Calculated properties

rhombohedral Ge₅SSe₃Te (space group R3m, no. 160), (112̄0) face, 4.0 Å thick layer by LDA (remark: doubtful: it includes the strain energy of another functional's geometry) => surface energy γ 0.36 J/m2
monoclinic Ta₃Nb₂W₅ (space group P2/m, no. 10) by MACE-MPA-0 (machine-learned potential) => compression modulus 290 GPa
rhombohedral Li₄SrBi₂ (space group R3̄m, no. 166) by LDA (remark: doubtful: it includes the strain energy of another functional's geometry) => heat of formation -0.74 eV/atom
rhombohedral CaLaPTe (space group R3m, no. 160), (112̄0) face, 10.8 Å thick layer by mBEEF (remark: doubtful: it includes the strain energy of another functional's geometry) => surface energy γ 0.88 J/m2
orthorhombic Sr₃Cu₂O₅ (space group Immm, no. 71), (010) face, 3.9 Å thick layer by PBEsol => ionization potential (IP) 3.68 eV
triclinic GaAl₂As₂Sb (space group P1, no. 1), neutral vacancy on the Al sublattice (site 3 of 4), cell size N_atoms = 48 by HSE06 => calculated widest band gap in the vicinity of the Fermi level 0.868 eV, calculated ε(lowest unoccupied) − ε(highest occupied) 0.000 eV
tetragonal Ta₅W (space group P4/mmm, no. 123), (110) face, 9.2 Å thick layer by vdW-DF3-opt1 (remark: doubtful: it includes the strain energy of another functional's geometry) => surface energy γ 2.72 J/m2
monoclinic ZrTi₄Mn (space group C2/m, no. 12) by optPBE-vdW => electronic density of states near the Fermi level (within about 0.2 eV) 0.910 states/eV per atom
monoclinic Zn₈AlGa (space group C2/m, no. 12) by PET-OMAD-S (machine-learned potential) => cell volume per atom 14.7 Å³ per atom
monoclinic Sb₆Te₃Se (space group Pm, no. 6) by r2SCAN => mean separation ⟨d⟩ between tellurium and its 6 closest neighbors 3.274 angstrom, mean separation ⟨d⟩ between selenium and its 6 closest neighbors 3.210 angstrom
tetragonal Co₂NiCu (space group I4̄m2, no. 119), (100) face, 3.5 Å thick layer by PBEsol => mean nearest-neighbor separation 2.327 angstrom, slab thickness d between the centres of the outermost atoms 2.338 angstrom, min. internuclear distance 2.283 angstrom
orthorhombic TaTi₂Fe (space group Ama2, no. 40) by r2SCAN (remark: doubtful: the cells may differ in a second way, such as a distortion that only some of them made, so their differences needn't come from the stated change) => formation energy referenced to the Pm3̄n phases of Ta₃Fe and Ti₃Fe -18.36 meV/atom
orthorhombic Bi₂OSF₂ (space group Pmc2₁, no. 26), (110) face, 6.9 Å thick layer by HISS+SOC => calculated electronic band gap 3.09 eV
GaAlSe3, neutral Ga vacancy in a sheet, 30-atom cell, from the pure elements by PET-OMat-S (machine-learned potential) => defect formation enthalpy ΔH_f 2.00 eV
tetragonal InBi (space group P4/nmm, no. 129), (101) face, 6.9 Å thick layer by vdW-DF3-opt1 (remark: doubtful: it includes the strain energy of another functional's geometry) => surface energy γ 0.40 J/m2
Y5PdCu4 (space group P4/mmm), (110) surface, 9.7 Å film by SOGGA => electronic density of states near the Fermi level (within about 0.2 eV) 0.850 states/eV per atom
monoclinic K₂HSBr (space group P2₁/m, no. 11) by HSE06 => calculated widest band gap in the vicinity of the Fermi level 4.550 eV, calculated ε(lowest unoccupied) − ε(highest occupied) 4.550 eV
cubic Rh₃Ni (space group Pm3̄m, no. 221), Ag incorporated on the Ni sublattice, 1/8 substitution by PBEsol => electronic density of states near the Fermi level (within about 0.4 eV) 1.469 states/eV per atom, spin polarization around the Fermi energy -8.05 %, max. atomic spin moment m_s 0.853 μ_B
monoclinic Ir₂AuZn₃ (space group C2/m, no. 12), In incorporated on the Zn sublattice (8-fold site), 1/12 substitution by r2SCAN => electronic density of states near the Fermi level (within about 0.4 eV) 0.217 states/eV per atom
orthorhombic SrAgAl₂Si (space group Imm2, no. 44) by LDA => electronic density of states near the Fermi level (within about 0.2 eV) 0.225 states/eV per atom
trigonal Sc₉Bi₃C₂N (space group P3̄m1, no. 164) by optB88-vdW (remark: doubtful: it includes the strain energy of another functional's geometry) => heat of formation -0.87 eV/atom
triclinic Sr₈In₂P (space group P1̄, no. 2) by r2SCAN => electronic density of states near the Fermi level (within about 0.4 eV) 0.779 states/eV per atom
orthorhombic CaAuAl₂ (space group Cmcm, no. 63) by PET-MAD-S 1.6 (machine-learned potential) (remark: without LO-TO splitting) => ω_max(Γ) 319 1/cm
Nb2Co3Zn2 (space group R-3m), (0001) surface, 12.6 Å film by r2SCAN+rVV10 => electronic density of states near the Fermi level (within about 0.2 eV) 0.511 states/eV per atom, spin polarization around the Fermi energy -4.46 %, max. atomic spin moment m_s 1.450 μ_B
monoclinic Fe₃PtNi₈ (space group P2/m, no. 10), neutral Fe-on-Ni antisite (site 4 of 5), vs. pure elements, 24 atoms/cell by HSE06 (remark: doubtful: it includes the strain energy of another functional's geometry) => defect formation enthalpy ΔH_f 0.30 eV
La3B4 (space group Immm), (100) surface, 7.9 Å film by r2SCAN => surface energy γ 1.46 J/m2
orthorhombic SrCaIr₂In₈ (space group Pmm2, no. 25) by PBEsol => electronic density of states near the Fermi level (within about 0.4 eV) 0.281 states/eV per atom, formation energy referenced to the Pmma phases of SrIrIn₄ and CaIrIn₄ 1.433 meV/atom
monoclinic K₂HgTe₂ (space group C2/m, no. 12), (010) face, 3.5 Å thick layer by HISS (remark: doubtful: it includes the strain energy of another functional's geometry) => surface energy γ 0.12 J/m2
HfRuGa5 (space group P4/mmm) by r2SCAN => a-axis length 4.184 angstrom, lattice parameter c 6.667 angstrom
monoclinic ZrTiGe₄O₁₂ (space group C2, no. 5) by r2SCAN => a-axis length 10.13 angstrom, length of lattice vector b 9.107 angstrom, lattice parameter c 5.617 angstrom
Cd2ZnTe3 (space group C2), (100) surface, 20.2 Å film by PET-MAD-S 1.6 (machine-learned potential) => surface energy γ 0.31 J/m2
tetragonal VNi₅As (space group P4/mmm, no. 123) by HSE06 => magnetic moment 0.29 μB per atom